DFT results

Within DFT-PBEsol, the band of the rock of CH3 bonded to C (mixed with the C-C stretch of CH3 bonded to C; rock of CH3 bonded to N; the 4th highest in wavenumber of 4 such; 2 modes per cell) at the reacting site after the step Si-H* + Hf(NEtMe)4 → Si-Hf(NEtMe)3* + HNEtMe on H-saturated Si(100)-2×1 (two H per dimer, one on each Si) (cell area 1.2 nm²) (remark: the product may have lower forms) is found to have an ω$_{harm}$ (intensity-weighted mean) of 883 cm^-1. Within ωB97M-V//r²SCAN+rVV10, the reaction O-H* + Hf(MeCp)2Me2 → O-Hf(MeCp)2Me* + CH4 (Hf(MeCp)2Me2 = dimethylbis(methylcyclopentadienyl)hafnium) at a full inhibitor layer of butanethiol (bound by BuSH + OH* → C4H9S* + H2O; 3.3 per nm²) on amorphous HfO2 with 6.7 OH per nm² (1.19 nm² cell) (remark: not checked against measurements; a surface atom is drawn up, over an unknown barrier; one patch of a glass that a learned potential made) is found to have a reaction energy from the separated reactants to the adsorbed products of -0.55 eV and a ΔE, separated reactants → separated products of -0.88 eV. Within DFT-PBEsol, a Ru adatom on a pseudomorphic monolayer of Mo on Ru(0001) (remark: the same calculation in r2SCAN+rVV10 missed its lab check on metal adatoms; the added element's arrangement is assumed) is found to have an adatom adsorption energy E$_{ads}$ (gas-phase atom as zero, negative if bound) of -7.248 eV. interstitial H near the interface of amorphous HfO2 on amorphous SiO2 (0.7 Å into the amorphous SiO2 from interface 2, bonded to 1 O at charge +1, bonded to 1 Hf at charge -1) was studied in DFT-HSE06 (remark: one site in one model; its depth differs with its charge; this method missed its lab check; includes rebonding), where its mass-weighted displacement ΔQ between charge states +1 and -1 equals 14.9 amu^½ Å. Within r²SCAN with semicore states, an O atom (bonded to 1 In, 1 Ga and 1 Zn at 1.83 to 2.12 Å) in amorphous In-Ga-Zn oxide (In:Ga:Zn = 5:1:3) (defect-free, quenched sample 2) (remark: such values missed their lab check; a learned potential made the glass) is found to have a ¹⁷O C_Q of 4.54 MHz. Within transition-state theory on HSE06-D3(BJ)//r²SCAN+rVV10, tricarbonyl(trimethylenemethane)ruthenium adsorbed on a full inhibitor layer of (dimethylamino)trimethylsilane (bound by SiMe3(NMe2) + H* → SiC3H9* + C2H7N; 2.0 per nm²), less one molecule per cell, on β-Si$_3$N$_4$(0001) with 6.0 OH/nm² and 6.0 NH/nm² (1.50 nm² surface unit cell, gas-phase pressure of 10 Pa) (remark: not checked against measurements; the slab has a lower form; with estimated vibrations) is found to have a log10 of the equilibrium site occupancy (fraction of sites) by the intact molecule at 250 °C, neglecting reactions of -7.4. SiHF$_2$* on Mo(110) was studied in optB88-vdW//rev-vdW-DF2 (remark: the same calculation in rev-vdW-DF2 missed its lab check), where its formation energy E$_f$ with respect to gaseous HF, SiH$_4$ and H$_2$ equals -4.13 eV. tetragonal (P42/nmc) HfO2 with B on 6.25% of the cation sites and compensating vacancies on 1.56% of the O sites (stress-free, one quasi-random Hf30B2O63 cell) was studied in DFT-HSE06 (remark: the same calculation in r2SCAN+rVV10 missed its lab check; the tetragonal cell is distorted, and is tetragonal only on average), where its one third of the trace of the static dielectric tensor at fixed strain equals 26.4, its lowest principal static κ at fixed strain equals 19.8, its intermediate principal component of the static permittivity tensor (clamped) equals 26.8 and its highest principal component of the static clamped-strain permittivity equals 32.5. near-interfacial V_O in an amorphous Al$_2$O$_3$/InGaZn$_4$O$_7$ bilayer, both layers amorphous (depth in a-Al$_2$O$_3$ = 5.2 Å, relative to interface 1) was studied in HISS (remark: one site in one model; shallow levels aren't counted; a nearby site is lower; a lower state of another sort isn't counted; includes a wider rearrangement of the stack; a lower structure may be missing), where its only stable charge state within the gap of amorphous InGaZn$_4$O$_7$ equals 2 e. polar orthorhombic ZrO$_2$ (space group Pca2_1) with 3.12% of the cations replaced by Y and 3.12% by Nb (unstressed, one Zr$_{30}$YNbO$_{64}$ special quasi-random structure, single-domain, long axis labelled 1, positive 3 along the polarization relative to the fluorite parent phase) was studied in r²SCAN+rVV10 (remark: not checked against measurements), where its 33 component of the piezoelectric stress tensor e equals -1.70 C/m2, its 31 component of the piezoelectric stress tensor e equals -1.83 C/m2, its 32 component of the piezoelectric stress tensor e equals -1.95 C/m2, its 15 component of the piezoelectric stress tensor e equals -0.27 C/m2 and its 24 component of the piezoelectric stress tensor e equals 0.76 C/m2. Within PBEsol ΔSCF on r²SCAN+rVV10 geometries, a P atom (in PH2; bonded to 2 H, and to 2 Ir of the surface) of reacted PH3 (split into PH2 (on Ir) and H (on Ir)) on uncovered (111) face of iridium (adsorbed at an areal density of 0.98/nm²) (remark: not checked against measurements; other products may be lower) is found to have a ΔE$_B$(P 2p3/2) relative to P bound to 3 H in PH$_3$(g), with the adsorbate-free work function φ added to the Fermi-referenced E$_B$ of -1.44 eV. Within DFT-HSE06, the N_O defect in amorphous InGaZnO$_4$ (on the O site with neighbors Zn (1.92 Å), Zn (1.95 Å), In (2.09 Å) and Zn (2.22 Å) in the pristine host) (remark: a learned potential made the glass; not checked against measurements, and a related check on crystals missed; one site in one model) is found to have a (+1/−1) defect level above the top of the valence band of 1.81 eV. Within transition-state theory with Eckart tunneling on ωB97M-V//ωB97X-D3(BJ), the gas-phase silylation Ru(EtCp)(dmpd) + SiH4 → Ru(EtCp)(SiH3) + Hdmpd (Hdmpd: 2,4-dimethyl-1,3-pentadiene, dmpd: 2,4-dimethylpentadienyl) (remark: not checked against measurements; in ωB97M-V at 300 °C it's limited by the products' separation, so only an upper bound) is found to have a log10 of the bimolecular rate constant in cm³/(molecule·s) at 100 °C (high-pressure limit) of -35.1, a log10 of the bimolecular rate constant in cm³/(molecule·s) at 200 °C (high-pressure limit) of -28.7, a log10 of the bimolecular rate constant in cm³/(molecule·s) at 300 °C (high-pressure limit) of -24.6 and a log10 of the bimolecular rate constant in cm³/(molecule·s) at 400 °C (high-pressure limit) of -21.6. the gas-phase dissociation RhCp(PF3)⁻ → Rh(PF3) + Cp⁻ was studied in ωB97M-V//ωB97X-D3(BJ) (remark: not checked against measurements), where its energy of dissociation at 0 K equals 2.76 eV. Within r²SCAN-D4/SMD//B3LYP-D4, the aqueous reaction H2O2 + [SiH2(OH)(BH3)]⁻ → H2O + [SiH2(OH)(OBH3)]⁻ (undissociated molecules at 1 mol/L in pure water, no explicit solvent) (remark: checked against only a few measurements) is found to have a free-energy change ΔG from reactants to products at 25 °C of -468.5 kJ/mol. Within r²SCAN+rVV10, benzaldehyde adsorbed on amorphous SiO2 with 2.1 OSiMe3 and 2.1 OH per nm² (coverage 0.69 per nm², intact) (remark: not checked against measurements; one small patch, and a learned potential made the glass; the surface is metastable, as it has a lower form; at best metastable, as a reacted form is lower in r2SCAN+rVV10) is found to have an E$_{ads}$ (negative for stable adsorption) of -0.77 eV. YRh$_2$Si$_2$ in I4/mmm, tetragonal (crystal structure from r2SCAN) was studied in DFT-r2SCAN, where its Fermi velocity averaged over the Fermi surface equals 5.94 ×10⁵ m/s. Within RPBE at r²SCAN's lattice, the Ge-H pair ($\mathrm{Ge_{Ga}}$–$\mathrm{H_{i}}$) in monoclinic gallium sesquioxide (charge 0, at a 4-fold site of Ga, C1 symmetry, local vibrational mode: the 2nd highest of 3, mainly a stretch of Ga-H) is found to have a vibrational frequency in the harmonic approximation of 1348 cm^-1. Within DFT (LDA), perovskite SrTiO3 with 1 Ce for Ti in 8 formula units (stress-free, space group R3, pseudocubic axes a ≤ b ≤ c, single domain at 0 K and fixed strain) (remark: the same calculation in r2SCAN+rVV10 missed its lab check; the cell is polar, so this may be a frozen ferroelectric's response; omits the quantum motion that keeps real SrTiO3 non-polar) is found to have an orientationally averaged static dielectric constant of 50.8, a static dielectric constant along a of 50.8, a static dielectric constant along b of 50.8 and a static dielectric constant along c of 50.8. the reaction dmap* → CH3N(CH3)CH2C(CH3)O* + H* on Ni-terminated δ-Ni2Si(100) (axes b < a < c) (dmap: 1-dimethylamino-2-propoxide) was studied in harmonic transition-state theory on r²SCAN+rVV10//rev-vdW-DF2 (remark: the same calculation in rev-vdW-DF2 missed its lab check on barriers), where its log10 k$_f$(200 °C) in s⁻¹ equals 2.5, its log10 k$_f$(300 °C) in s⁻¹ equals 4.4, its log10 k$_f$(400 °C) in s⁻¹ equals 5.8 and its lg(k$_{rev}$/s⁻¹) at 300 °C, site-normalised, unit coverages equals 7.2. Sr$_2$Rh in Fm$\bar{3}$m, cubic (crystal structure from r2SCAN) was studied in HSE06 + Boltzmann transport with a constant relaxation time (remark: the same calculation in r2SCAN missed its lab check on Hall coefficients for a constant mean free path; the lattice has imaginary phonons at 295 K in one or more functionals), where its ordinary low-field Hall coefficient R$_H$ at 295 K (negative for electrons) equals -2.40 ×10⁻¹⁰ m³/C. the gas-phase dissociative electron attachment e⁻ + PH2(NMe2) → PH2 + NMe2⁻ was studied in r²SCAN-D4//ωB97X-D3(BJ) (remark: not checked against measurements), where its 0 K thermochemical threshold energy equals 2.07 eV. Within ωB97M-V//ωB97X-D3(BJ), gaseous Ta(NMe2) (name: (dimethylamido)tantalum) (remark: the singlet is spin-contaminated, so the true gap is probably about twice this) is found to have an electronic energy difference (singlet minus triplet) of 0.32 eV. a pair of neutral B and Os atoms in vacuum (most stable electronic state found within the spin-unrestricted approach) was studied in scalar-relativistic r²SCAN, where its N$_α$ − N$_β$ at R = 0.5 Å equals 1, its N$_α$ − N$_β$ at R = 0.6 Å equals 1, its N$_α$ − N$_β$ at R = 0.7 Å equals 1, its N$_α$ − N$_β$ at R = 0.8 Å equals 1, its N$_α$ − N$_β$ at R = 0.9 Å equals 1 and its N$_α$ − N$_β$ at R = 1 Å equals 1.